Relaxed structures from a DFT study of these cases:
- a 2-atom Pd cluster on bare RuO2(110)
- a single Pd adatom on bare RuO2(110)
- a 3-atom Pd cluster on bare RuO2(110)
- a 4-atom Pd cluster on bare RuO2(110)
- a 5-atom Pd cluster on bare RuO2(110)
- a 6-atom Pd cluster on bare RuO2(110)

They can include metastable forms and reference structures, such as a clean host or a free molecule. Learned potentials proposed many of the starting structures, and made any amorphous part.

A slab (O72Pd3Ru36, net moment 2.8 μB), relaxed in PBEsol with the first 36 atoms held:
111
Lattice="11.253 0 0 -4.1649 10.4539 0 0 0 27.3" pbc="T T F"
O 0 0 2
O 8.684 1.742 2
O 6.114 3.484 2
O 3.544 5.227 2
O 0.975 6.969 2
O -1.595 8.711 2
O 2.367 0.725 3.229
Ru 4.342 0.871 3.229
Ru 9.968 0.871 3.229
O 6.316 1.017 3.229
O -0.202 2.467 3.229
Ru 1.772 2.613 3.229
Ru 7.399 2.613 3.229
O 3.747 2.759 3.229
O 8.481 4.21 3.229
Ru -0.797 4.356 3.229
Ru 4.829 4.356 3.229
O 1.177 4.502 3.229
O 5.912 5.952 3.229
Ru 2.259 6.098 3.229
Ru 7.886 6.098 3.229
O -1.393 6.244 3.229
O 3.342 7.694 3.229
Ru -0.31 7.84 3.229
Ru 5.316 7.84 3.229
O 7.291 7.986 3.229
O 0.772 9.437 3.229
Ru -2.88 9.582 3.229
Ru 2.747 9.582 3.229
O 4.721 9.728 3.229
O 0 0 4.457
O 8.684 1.742 4.457
O 6.114 3.484 4.457
O 3.544 5.227 4.457
O 0.975 6.969 4.457
O -1.595 8.711 4.457
O 4.333 0.872 5.108
O 1.772 2.614 5.109
O -0.797 4.356 5.11
O 7.895 6.098 5.107
O 5.316 7.838 5.109
O 2.748 9.586 5.109
Ru 5.629 0 6.313
Ru 3.055 1.741 6.312
Ru 0.488 3.485 6.32
Ru -2.08 5.229 6.313
Ru 6.6 6.968 6.312
Ru 4.031 8.713 6.312
Ru -0.001 0.001 6.401
O 1.968 0.137 6.366
O 6.712 1.607 6.376
Ru 8.679 1.747 6.395
O -0.604 1.881 6.374
O 4.149 3.342 6.373
Ru 6.114 3.485 6.414
O 8.079 3.627 6.373
O 1.579 5.09 6.375
Ru 3.55 5.223 6.393
O 5.516 5.362 6.373
O -0.992 6.833 6.368
Ru 0.977 6.969 6.401
O 2.946 7.104 6.375
O 7.689 8.577 6.373
Ru -1.595 8.712 6.396
O 0.375 8.847 6.372
O 5.118 10.32 6.376
O 4.342 0.87 7.529
O 1.769 2.612 7.534
O -0.793 4.358 7.535
O 7.886 6.099 7.53
O 5.339 7.844 7.524
O 2.722 9.576 7.528
O 0.033 0.009 8.325
O 8.671 1.764 8.318
O 3.558 5.21 8.313
O 0.948 6.964 8.325
O -1.591 8.713 8.317
O 6.114 3.49 8.355
Ru 4.336 0.887 9.398
Ru 1.778 2.61 9.402
Ru -0.803 4.36 9.403
Ru 7.895 6.086 9.398
Ru 5.349 7.843 9.418
Ru 2.72 9.588 9.427
O 4.721 9.734 9.433
O 6.28 1 9.536
O -0.187 2.503 9.536
O 1.162 4.466 9.532
O 5.948 5.977 9.541
O 3.353 7.689 9.464
O 2.389 0.752 9.565
Ru 9.986 0.921 9.57
Ru 7.401 2.58 9.642
O 3.726 2.759 9.58
O 8.503 4.214 9.585
Ru 4.82 4.398 9.644
Ru 2.245 6.043 9.571
O -1.411 6.221 9.563
Ru -0.315 7.852 9.618
O 7.283 7.953 9.562
O 0.785 9.475 9.568
Ru -2.87 9.575 9.618
O 0.974 6.954 10.649
O 0.004 0.013 10.652
O 6.113 3.49 10.663
O -1.595 8.711 10.732
O 8.63 1.603 10.846
O 3.597 5.374 10.845
Pd 3.806 7.53 11.529
Pd 4.199 9.991 11.529
Pd 3.886 8.794 13.7

A slab (O72Pd3Ru36, net moment 8.4 μB), relaxed in r2SCAN+rVV10 with the first 36 atoms held:
111
Lattice="11.253 0 0 -4.1649 10.4539 0 0 0 27.3" pbc="T T F"
O 0 0 2
O 8.684 1.742 2
O 6.114 3.484 2
O 3.544 5.227 2
O 0.975 6.969 2
O -1.595 8.711 2
O 2.367 0.725 3.229
Ru 4.342 0.871 3.229
Ru 9.968 0.871 3.229
O 6.316 1.017 3.229
O -0.202 2.467 3.229
Ru 1.772 2.613 3.229
Ru 7.399 2.613 3.229
O 3.747 2.759 3.229
O 8.481 4.21 3.229
Ru -0.797 4.356 3.229
Ru 4.829 4.356 3.229
O 1.177 4.502 3.229
O 5.912 5.952 3.229
Ru 2.259 6.098 3.229
Ru 7.886 6.098 3.229
O -1.393 6.244 3.229
O 3.342 7.694 3.229
Ru -0.31 7.84 3.229
Ru 5.316 7.84 3.229
O 7.291 7.986 3.229
O 0.772 9.437 3.229
Ru -2.88 9.582 3.229
Ru 2.747 9.582 3.229
O 4.721 9.728 3.229
O 0 0 4.457
O 8.684 1.742 4.457
O 6.114 3.484 4.457
O 3.544 5.227 4.457
O 0.975 6.969 4.457
O -1.595 8.711 4.457
O 4.352 0.884 5.099
O 1.781 2.627 5.099
O -0.795 4.374 5.098
O 7.893 6.114 5.102
O 5.329 7.852 5.102
O 2.763 9.591 5.098
Ru 5.63 0.01 6.323
Ru 3.067 1.756 6.327
Ru 0.496 3.491 6.323
Ru -2.078 5.238 6.324
Ru 6.609 6.981 6.333
Ru 4.041 8.719 6.324
Ru 0.009 0.015 6.42
O 1.982 0.156 6.37
O 6.716 1.606 6.393
Ru 8.694 1.754 6.416
O -0.589 1.899 6.361
O 4.148 3.351 6.393
Ru 6.127 3.497 6.415
O 8.099 3.641 6.36
O 1.577 5.091 6.394
Ru 3.551 5.243 6.415
O 5.528 5.386 6.372
O -0.992 6.834 6.395
Ru 0.982 6.983 6.417
O 2.955 7.129 6.36
O 7.693 8.579 6.403
Ru -1.584 8.725 6.42
O 0.387 8.867 6.361
O 5.121 10.319 6.394
O 4.337 0.832 7.554
O 1.737 2.594 7.553
O -0.803 4.352 7.559
O 7.887 6.102 7.575
O 5.319 7.843 7.575
O 2.746 9.576 7.559
O 6.193 3.535 8.34
O 3.561 5.319 8.34
O 0.029 0.052 8.352
O 8.733 1.796 8.353
O 1.006 7.035 8.353
O -1.557 8.757 8.353
O 3.78 2.808 9.269
Ru -0.791 4.396 9.412
Ru 7.902 6.12 9.43
Ru 5.33 7.864 9.43
Ru 2.781 9.604 9.412
Ru 4.39 0.925 9.457
O 6.357 1.016 9.514
Ru 1.805 2.679 9.456
O 1.16 4.539 9.513
Ru 4.846 4.38 9.551
O -1.39 6.267 9.6
O 7.292 7.988 9.58
Ru -2.885 9.576 9.62
O 4.74 9.741 9.598
O 2.41 0.789 9.731
Ru 9.997 0.92 9.69
O -0.164 2.542 9.692
Ru 7.43 2.624 9.665
O 8.504 4.258 9.681
O 5.933 5.985 9.666
Ru 2.256 6.131 9.666
O 3.377 7.734 9.683
Ru -0.276 7.885 9.69
O 0.827 9.499 9.692
O 0.019 0.028 10.8
O 8.683 1.735 10.807
O 6.06 3.378 10.83
O 3.464 5.136 10.829
O 0.969 6.965 10.808
O -1.576 8.739 10.801
Pd 2.397 0.754 11.791
Pd 4.78 2.004 11.752
Pd 2.667 3.433 11.753

A slab (O72Pd3Ru36, net moment 4.3 μB), relaxed in RPBE with the first 36 atoms held:
111
Lattice="11.253 0 0 -4.1649 10.4539 0 0 0 27.3" pbc="T T F"
O 0 0 2
O 8.684 1.742 2
O 6.114 3.484 2
O 3.544 5.227 2
O 0.975 6.969 2
O -1.595 8.711 2
O 2.367 0.725 3.229
Ru 4.342 0.871 3.229
Ru 9.968 0.871 3.229
O 6.316 1.017 3.229
O -0.202 2.467 3.229
Ru 1.772 2.613 3.229
Ru 7.399 2.613 3.229
O 3.747 2.759 3.229
O 8.481 4.21 3.229
Ru -0.797 4.356 3.229
Ru 4.829 4.356 3.229
O 1.177 4.502 3.229
O 5.912 5.952 3.229
Ru 2.259 6.098 3.229
Ru 7.886 6.098 3.229
O -1.393 6.244 3.229
O 3.342 7.694 3.229
Ru -0.31 7.84 3.229
Ru 5.316 7.84 3.229
O 7.291 7.986 3.229
O 0.772 9.437 3.229
Ru -2.88 9.582 3.229
Ru 2.747 9.582 3.229
O 4.721 9.728 3.229
O 0 0 4.457
O 8.684 1.742 4.457
O 6.114 3.484 4.457
O 3.544 5.227 4.457
O 0.975 6.969 4.457
O -1.595 8.711 4.457
O 4.346 0.879 5.147
O -0.792 4.366 5.147
O 7.886 6.105 5.146
O 5.32 7.844 5.148
O 2.754 9.577 5.145
O 1.774 2.617 5.153
Ru 5.627 0.004 6.386
O 1.97 0.144 6.44
O 6.722 1.599 6.44
Ru 3.056 1.747 6.402
O -0.598 1.89 6.438
O 4.146 3.346 6.449
Ru 0.499 3.484 6.403
Ru 6.124 3.483 6.45
O 8.094 3.626 6.426
Ru -2.082 5.232 6.384
O 5.521 5.369 6.434
O -0.995 6.834 6.441
Ru 6.603 6.973 6.396
O 2.95 7.109 6.438
O 7.687 8.578 6.449
Ru 4.034 8.711 6.393
O 0.374 8.856 6.43
Ru -0.002 0.007 6.466
Ru 8.689 1.746 6.497
O 1.582 5.089 6.46
Ru 3.552 5.228 6.488
Ru 0.976 6.975 6.467
Ru -1.595 8.716 6.48
O 5.115 10.319 6.451
O 4.354 0.847 7.638
O -0.807 4.35 7.643
O 1.753 2.614 7.681
O 7.886 6.106 7.665
O 5.315 7.833 7.668
O 2.745 9.581 7.654
O -0.005 0.024 8.43
O 6.154 3.493 8.399
O 0.978 7.007 8.43
O -1.584 8.706 8.438
O 8.697 1.765 8.467
O 3.569 5.274 8.457
O 3.768 2.771 9.529
Ru -0.815 4.372 9.532
O 2.398 0.74 9.628
Ru 4.341 0.891 9.588
Ru 7.887 6.123 9.56
Ru 5.324 7.845 9.562
Ru 2.768 9.592 9.554
O 6.309 0.996 9.695
Ru 1.793 2.638 9.676
Ru 4.894 4.316 9.732
O 1.135 4.516 9.664
O -1.403 6.234 9.734
O 7.27 7.998 9.743
Ru -2.89 9.618 9.741
O 4.735 9.714 9.745
Ru 10.004 0.898 9.801
O -0.191 2.528 9.754
Ru 7.334 2.643 9.821
O 8.465 4.259 9.781
O 5.942 5.966 9.777
Ru 2.246 6.116 9.754
O 3.364 7.723 9.76
Ru -0.28 7.85 9.811
O 0.811 9.48 9.774
O 8.659 1.749 10.856
O 3.526 5.141 10.918
O -1.592 8.727 10.853
O 0.974 6.986 10.958
O 0.12 0.133 11.066
O 5.991 3.33 11.107
Pd 2.517 3.752 12.032
Pd 1.655 1.3 12.108
Pd 4.375 1.815 12.071

A slab (O72Pd3Ru36, net moment 9.9 μB), relaxed in r2SCAN+rVV10 with the first 36 atoms held:
111
Lattice="11.253 0 0 -4.1649 10.4539 0 0 0 27.3" pbc="T T F"
O 0 0 2
O 8.684 1.742 2
O 6.114 3.484 2
O 3.544 5.227 2
O 0.975 6.969 2
O -1.595 8.711 2
O 2.367 0.725 3.229
Ru 4.342 0.871 3.229
Ru 9.968 0.871 3.229
O 6.316 1.017 3.229
O -0.202 2.467 3.229
Ru 1.772 2.613 3.229
Ru 7.399 2.613 3.229
O 3.747 2.759 3.229
O 8.481 4.21 3.229
Ru -0.797 4.356 3.229
Ru 4.829 4.356 3.229
O 1.177 4.502 3.229
O 5.912 5.952 3.229
Ru 2.259 6.098 3.229
Ru 7.886 6.098 3.229
O -1.393 6.244 3.229
O 3.342 7.694 3.229
Ru -0.31 7.84 3.229
Ru 5.316 7.84 3.229
O 7.291 7.986 3.229
O 0.772 9.437 3.229
Ru -2.88 9.582 3.229
Ru 2.747 9.582 3.229
O 4.721 9.728 3.229
O 0 0 4.457
O 8.684 1.742 4.457
O 6.114 3.484 4.457
O 3.544 5.227 4.457
O 0.975 6.969 4.457
O -1.595 8.711 4.457
O 4.335 0.871 5.099
O 1.766 2.616 5.101
O -0.795 4.353 5.102
O 7.894 6.09 5.096
O 5.314 7.836 5.097
O 2.745 9.58 5.102
Ru 3.052 1.744 6.318
Ru 0.486 3.484 6.334
Ru -2.079 5.223 6.325
Ru 6.599 6.961 6.313
Ru 4.026 8.715 6.33
Ru 1.47 10.447 6.33
O 1.974 0.144 6.374
O 6.709 1.595 6.375
Ru 8.679 1.744 6.425
O -0.597 1.887 6.39
O 4.138 3.336 6.379
Ru 6.113 3.481 6.417
O 8.086 3.631 6.38
O 1.569 5.08 6.389
Ru 3.543 5.224 6.423
O 5.518 5.367 6.381
O -1.002 6.821 6.377
Ru 0.973 6.969 6.423
O 2.947 7.114 6.398
O 7.682 8.562 6.366
Ru -1.598 8.709 6.409
O 0.378 8.856 6.384
O 5.114 10.309 6.383
Ru -4.164 10.451 6.412
O 4.338 0.88 7.542
O 5.338 7.829 7.531
O 1.768 2.614 7.578
O -0.8 4.354 7.579
O 7.888 6.094 7.565
O 2.74 9.591 7.579
O 0.029 0 8.337
O -1.611 8.696 8.335
O 8.66 1.764 8.352
O 6.114 3.481 8.353
O 3.546 5.202 8.36
O 0.941 6.955 8.354
Ru 4.316 0.891 9.39
Ru 1.757 2.614 9.433
Ru -0.812 4.346 9.433
Ru 7.895 6.078 9.418
Ru 5.345 7.844 9.409
O 4.747 9.698 9.42
O 3.362 7.695 9.539
O 0.737 9.484 9.534
Ru 2.727 9.586 9.517
O 2.363 0.75 9.623
Ru 9.974 0.851 9.585
O 6.256 1.005 9.581
O -0.212 2.476 9.634
O 3.721 2.755 9.649
O 1.155 4.487 9.639
O 5.95 5.958 9.614
Ru 2.246 6.075 9.593
Ru -0.348 7.859 9.646
O 7.291 7.952 9.619
Ru 7.363 2.584 9.686
O 8.49 4.202 9.664
Ru 4.852 4.357 9.693
O -1.406 6.215 9.657
Ru -2.883 9.576 9.682
O 8.579 1.589 10.831
O 6.103 3.468 10.824
O 3.633 5.301 10.826
O 0.982 7.08 10.817
O -1.601 8.725 10.808
O 7.086 10.414 10.766
Pd 4.043 7.422 11.649
Pd 3.903 10.16 11.739
Pd 1.741 8.719 11.804

A slab (O72Pd3Ru36, net moment 4.5 μB), relaxed in RPBE with the first 36 atoms held:
111
Lattice="11.253 0 0 -4.1649 10.4539 0 0 0 27.3" pbc="T T F"
O 0 0 2
O 8.684 1.742 2
O 6.114 3.484 2
O 3.544 5.227 2
O 0.975 6.969 2
O -1.595 8.711 2
O 2.367 0.725 3.229
Ru 4.342 0.871 3.229
Ru 9.968 0.871 3.229
O 6.316 1.017 3.229
O -0.202 2.467 3.229
Ru 1.772 2.613 3.229
Ru 7.399 2.613 3.229
O 3.747 2.759 3.229
O 8.481 4.21 3.229
Ru -0.797 4.356 3.229
Ru 4.829 4.356 3.229
O 1.177 4.502 3.229
O 5.912 5.952 3.229
Ru 2.259 6.098 3.229
Ru 7.886 6.098 3.229
O -1.393 6.244 3.229
O 3.342 7.694 3.229
Ru -0.31 7.84 3.229
Ru 5.316 7.84 3.229
O 7.291 7.986 3.229
O 0.772 9.437 3.229
Ru -2.88 9.582 3.229
Ru 2.747 9.582 3.229
O 4.721 9.728 3.229
O 0 0 4.457
O 8.684 1.742 4.457
O 6.114 3.484 4.457
O 3.544 5.227 4.457
O 0.975 6.969 4.457
O -1.595 8.711 4.457
O 4.346 0.871 5.149
O 1.773 2.617 5.145
O -0.797 4.359 5.148
O 7.896 6.103 5.145
O 5.315 7.847 5.15
O 2.753 9.592 5.153
O 1.975 0.141 6.429
Ru 3.058 1.742 6.383
O -0.598 1.887 6.44
O 4.146 3.343 6.438
Ru 0.489 3.488 6.393
O 8.083 3.631 6.441
O 1.576 5.09 6.446
Ru -2.08 5.229 6.392
Ru 3.551 5.229 6.448
O 5.521 5.371 6.42
Ru 6.603 6.972 6.387
O 2.948 7.116 6.432
O 7.691 8.575 6.45
Ru 4.027 8.722 6.404
O 0.383 8.851 6.44
Ru 1.473 10.449 6.405
Ru 0.005 0.004 6.478
O 6.714 1.607 6.46
Ru 8.684 1.751 6.475
Ru 6.114 3.49 6.488
O -0.989 6.83 6.452
Ru 0.98 6.972 6.484
Ru -1.589 8.713 6.471
O 5.12 10.321 6.461
O 4.341 0.869 7.648
O 5.327 7.834 7.643
O 1.766 2.606 7.651
O -0.795 4.356 7.66
O 7.882 6.096 7.658
O 2.732 9.58 7.691
O 0.045 0.028 8.436
O 8.691 1.789 8.444
O 3.566 5.24 8.399
O 0.98 6.993 8.449
O -1.568 8.734 8.439
O 6.12 3.528 8.452
Ru 4.35 0.901 9.54
Ru 1.775 2.62 9.545
Ru -0.791 4.375 9.555
Ru 7.9 6.116 9.557
Ru 5.348 7.878 9.557
O 4.752 9.742 9.563
Ru 9.981 0.883 9.741
O 6.294 1.037 9.681
O 3.723 2.776 9.718
O 1.177 4.481 9.679
Ru 2.3 6.041 9.749
O -1.392 6.242 9.717
O 3.381 7.705 9.721
O 7.299 7.981 9.714
Ru 2.778 9.633 9.67
O 2.403 0.761 9.762
O -0.194 2.511 9.761
Ru 7.377 2.645 9.771
O 8.509 4.247 9.771
Ru 4.77 4.436 9.823
O 5.934 6.01 9.762
Ru -0.281 7.871 9.793
O 0.807 9.501 9.789
Ru -2.843 9.584 9.805
O 0.01 0.002 10.859
O 6.085 3.529 10.858
O 1.004 6.953 10.858
O 8.621 1.632 11.001
O -1.587 8.707 10.954
O 3.564 5.292 11.091
Pd 3.558 8.035 11.841
Pd 7.801 0.181 12.175
Pd 3.553 9.072 14.185

A slab (O72Pd4Ru36, net moment 2.3 μB), relaxed in PBEsol with the first 36 atoms held:
112
Lattice="11.253 0 0 -4.1649 10.4539 0 0 0 27.3" pbc="T T F"
O 0 0 2
O 8.684 1.742 2
O 6.114 3.484 2
O 3.544 5.227 2
O 0.975 6.969 2
O -1.595 8.711 2
O 2.367 0.725 3.229
Ru 4.342 0.871 3.229
Ru 9.968 0.871 3.229
O 6.316 1.017 3.229
O -0.202 2.467 3.229
Ru 1.772 2.613 3.229
Ru 7.399 2.613 3.229
O 3.747 2.759 3.229
O 8.481 4.21 3.229
Ru -0.797 4.356 3.229
Ru 4.829 4.356 3.229
O 1.177 4.502 3.229
O 5.912 5.952 3.229
Ru 2.259 6.098 3.229
Ru 7.886 6.098 3.229
O -1.393 6.244 3.229
O 3.342 7.694 3.229
Ru -0.31 7.84 3.229
Ru 5.316 7.84 3.229
O 7.291 7.986 3.229
O 0.772 9.437 3.229
Ru -2.88 9.582 3.229
Ru 2.747 9.582 3.229
O 4.721 9.728 3.229
O 0 0 4.457
O 8.684 1.742 4.457
O 6.114 3.484 4.457
O 3.544 5.227 4.457
O 0.975 6.969 4.457
O -1.595 8.711 4.457
O 4.343 0.87 5.11
O 1.776 2.611 5.11
O -0.798 4.356 5.117
O 7.886 6.098 5.117
O 5.312 7.843 5.11
O 2.745 9.584 5.11
Ru 5.627 0 6.322
Ru 3.06 1.74 6.316
Ru 0.484 3.487 6.323
Ru -2.082 5.227 6.334
Ru 6.605 6.967 6.323
Ru 4.029 8.713 6.316
Ru 0 0 6.4
O 1.967 0.139 6.368
O 6.715 1.604 6.37
Ru 8.684 1.741 6.391
O -0.602 1.88 6.374
O 4.143 3.349 6.368
Ru 6.113 3.485 6.391
O 8.083 3.623 6.375
O 1.575 5.09 6.374
Ru 3.544 5.227 6.4
O 5.514 5.363 6.374
O -0.995 6.83 6.375
Ru 0.976 6.968 6.391
O 2.946 7.105 6.368
O 7.69 8.574 6.374
Ru -1.596 8.712 6.391
O 0.374 8.849 6.37
O 5.122 10.315 6.368
O 4.345 0.869 7.544
O 1.774 2.612 7.529
O 5.315 7.841 7.529
O 2.744 9.585 7.544
O -0.774 4.34 7.556
O 7.863 6.113 7.556
O 0 0 8.333
O 8.691 1.704 8.31
O 6.076 3.477 8.31
O 3.544 5.226 8.334
O 1.013 6.976 8.31
O -1.602 8.75 8.31
O 8.471 4.194 9.314
O -1.382 6.259 9.314
Ru 4.347 0.868 9.41
Ru 1.78 2.608 9.394
Ru 5.309 7.845 9.394
Ru 2.742 9.586 9.411
Ru 7.393 2.605 9.536
Ru -0.823 4.373 9.49
Ru 7.912 6.08 9.491
Ru -0.305 7.848 9.536
O 2.39 0.741 9.571
Ru 9.969 0.879 9.604
O 6.307 1.003 9.573
O -0.167 2.493 9.564
O 3.74 2.732 9.571
Ru 4.837 4.359 9.604
O 1.166 4.459 9.564
O 5.923 5.994 9.564
Ru 2.252 6.094 9.604
O 3.349 7.721 9.571
O 7.256 7.96 9.564
O 0.782 9.45 9.573
Ru -2.88 9.574 9.604
O 4.699 9.712 9.571
O 0.001 -0.001 10.666
O 3.544 5.227 10.666
O 8.746 1.86 10.777
O 6.2 3.587 10.778
O 0.889 6.867 10.777
O -1.658 8.594 10.778
Pd 9.511 3.477 11.804
Pd 7.42 4.895 11.805
Pd -0.331 5.558 11.805
Pd -2.422 6.976 11.805

A slab (O72Pd4Ru36, net moment 2.4 μB), relaxed in PBEsol with the first 36 atoms held:
112
Lattice="11.253 0 0 -4.1649 10.4539 0 0 0 27.3" pbc="T T F"
O 0 0 2
O 8.684 1.742 2
O 6.114 3.484 2
O 3.544 5.227 2
O 0.975 6.969 2
O -1.595 8.711 2
O 2.367 0.725 3.229
Ru 4.342 0.871 3.229
Ru 9.968 0.871 3.229
O 6.316 1.017 3.229
O -0.202 2.467 3.229
Ru 1.772 2.613 3.229
Ru 7.399 2.613 3.229
O 3.747 2.759 3.229
O 8.481 4.21 3.229
Ru -0.797 4.356 3.229
Ru 4.829 4.356 3.229
O 1.177 4.502 3.229
O 5.912 5.952 3.229
Ru 2.259 6.098 3.229
Ru 7.886 6.098 3.229
O -1.393 6.244 3.229
O 3.342 7.694 3.229
Ru -0.31 7.84 3.229
Ru 5.316 7.84 3.229
O 7.291 7.986 3.229
O 0.772 9.437 3.229
Ru -2.88 9.582 3.229
Ru 2.747 9.582 3.229
O 4.721 9.728 3.229
O 0 0 4.457
O 8.684 1.742 4.457
O 6.114 3.484 4.457
O 3.544 5.227 4.457
O 0.975 6.969 4.457
O -1.595 8.711 4.457
O 4.339 0.879 5.108
O 1.773 2.618 5.11
O -0.792 4.356 5.109
O 7.895 6.1 5.109
O 5.319 7.843 5.114
O 2.751 9.594 5.111
Ru 5.629 0.003 6.313
Ru 3.055 1.746 6.317
Ru 0.489 3.486 6.321
Ru -2.075 5.227 6.314
Ru 6.6 6.973 6.318
Ru 4.034 8.715 6.323
Ru 0.005 0.002 6.397
O 1.973 0.139 6.363
O 6.716 1.61 6.383
Ru 8.684 1.746 6.393
O -0.598 1.882 6.37
O 4.147 3.351 6.381
Ru 6.115 3.49 6.399
O 8.083 3.627 6.366
O 1.578 5.093 6.38
Ru 3.547 5.231 6.391
O 5.515 5.369 6.363
O -0.988 6.835 6.38
Ru 0.979 6.971 6.399
O 2.947 7.111 6.368
O 7.693 8.577 6.386
Ru -1.589 8.714 6.396
O 0.378 8.85 6.365
O 5.122 10.318 6.382
O 4.336 0.868 7.531
O 1.769 2.612 7.544
O -0.792 4.355 7.544
O 7.892 6.095 7.521
O 5.326 7.829 7.549
O 2.721 9.581 7.528
O 0.051 0.023 8.322
O 8.693 1.794 8.314
O 6.124 3.516 8.329
O 3.557 5.249 8.313
O 0.978 6.993 8.324
O -1.552 8.733 8.321
O 4.743 9.751 9.312
Ru 4.342 0.894 9.398
Ru 1.776 2.632 9.409
Ru -0.766 4.371 9.412
Ru 7.917 6.11 9.382
Ru 2.776 9.612 9.44
Ru 9.98 0.889 9.549
O 6.288 1.029 9.503
O 3.73 2.76 9.544
O -1.386 6.234 9.542
O 3.356 7.76 9.496
Ru 5.331 7.893 9.475
O 7.313 7.963 9.507
O 2.382 0.765 9.593
O -0.185 2.497 9.6
Ru 7.403 2.635 9.6
O 8.529 4.242 9.585
Ru 4.822 4.375 9.608
O 1.196 4.498 9.573
O 5.97 5.987 9.554
Ru 2.3 6.128 9.596
Ru -0.282 7.87 9.616
O 0.815 9.5 9.606
Ru -2.86 9.58 9.606
O 6.103 3.48 10.667
O 1.001 6.984 10.663
O -1.587 8.702 10.702
O 8.592 1.615 10.78
O 7.006 10.316 10.768
O 3.596 5.311 10.862
Pd 4.849 6.676 11.663
Pd 3.656 10.428 11.738
Pd 5.818 9.097 11.883
Pd 3.714 8.334 13.142

A slab (O72Pd4Ru36, net moment 3.2 μB), relaxed in PBEsol with the first 36 atoms held:
112
Lattice="11.253 0 0 -4.1649 10.4539 0 0 0 27.3" pbc="T T F"
O 0 0 2
O 8.684 1.742 2
O 6.114 3.484 2
O 3.544 5.227 2
O 0.975 6.969 2
O -1.595 8.711 2
O 2.367 0.725 3.229
Ru 4.342 0.871 3.229
Ru 9.968 0.871 3.229
O 6.316 1.017 3.229
O -0.202 2.467 3.229
Ru 1.772 2.613 3.229
Ru 7.399 2.613 3.229
O 3.747 2.759 3.229
O 8.481 4.21 3.229
Ru -0.797 4.356 3.229
Ru 4.829 4.356 3.229
O 1.177 4.502 3.229
O 5.912 5.952 3.229
Ru 2.259 6.098 3.229
Ru 7.886 6.098 3.229
O -1.393 6.244 3.229
O 3.342 7.694 3.229
Ru -0.31 7.84 3.229
Ru 5.316 7.84 3.229
O 7.291 7.986 3.229
O 0.772 9.437 3.229
Ru -2.88 9.582 3.229
Ru 2.747 9.582 3.229
O 4.721 9.728 3.229
O 0 0 4.457
O 8.684 1.742 4.457
O 6.114 3.484 4.457
O 3.544 5.227 4.457
O 0.975 6.969 4.457
O -1.595 8.711 4.457
O 4.343 0.87 5.109
O 1.776 2.611 5.109
O -0.797 4.356 5.117
O 7.886 6.098 5.117
O 5.312 7.843 5.109
O 2.745 9.583 5.109
Ru 5.627 0 6.321
Ru 3.06 1.74 6.315
Ru 0.484 3.487 6.322
Ru -2.082 5.227 6.332
Ru 6.605 6.967 6.322
Ru 4.029 8.713 6.315
Ru 0 0 6.403
O 1.966 0.139 6.368
O 6.715 1.604 6.369
Ru 8.685 1.741 6.393
O -0.601 1.879 6.371
O 4.143 3.349 6.369
Ru 6.112 3.486 6.393
O 8.084 3.623 6.374
O 1.576 5.09 6.371
Ru 3.544 5.227 6.403
O 5.512 5.364 6.371
O -0.995 6.83 6.374
Ru 0.976 6.968 6.393
O 2.946 7.104 6.369
O 7.69 8.575 6.371
Ru -1.597 8.713 6.393
O 0.374 8.849 6.369
O 5.123 10.315 6.369
O 4.345 0.869 7.541
O 1.774 2.612 7.529
O 5.315 7.841 7.529
O 2.743 9.585 7.541
O -0.774 4.34 7.555
O 7.863 6.114 7.555
O 0 0 8.332
O 8.695 1.704 8.309
O 6.074 3.481 8.308
O 3.545 5.227 8.332
O 1.014 6.972 8.308
O -1.607 8.749 8.308
O 8.47 4.193 9.312
O -1.381 6.261 9.312
Ru 4.35 0.866 9.409
Ru 1.779 2.609 9.397
Ru 5.31 7.844 9.397
Ru 2.739 9.588 9.409
Ru 7.394 2.608 9.537
Ru -0.825 4.374 9.489
Ru 7.914 6.079 9.489
Ru -0.306 7.846 9.537
O 2.391 0.744 9.57
Ru 9.965 0.881 9.606
O 6.31 1.008 9.57
O -0.166 2.493 9.566
O 3.738 2.731 9.57
Ru 4.84 4.356 9.607
O 1.166 4.458 9.566
O 5.922 5.995 9.566
Ru 2.249 6.097 9.606
O 3.351 7.723 9.57
O 7.254 7.96 9.567
O 0.778 9.446 9.57
Ru -2.876 9.572 9.606
O 4.698 9.71 9.57
O 0 0 10.657
O 3.545 5.227 10.657
O 8.748 1.861 10.782
O 6.2 3.588 10.784
O 0.888 6.865 10.783
O -1.66 8.593 10.783
Pd 9.511 3.481 11.805
Pd 7.423 4.897 11.805
Pd -0.334 5.557 11.805
Pd -2.422 6.973 11.805
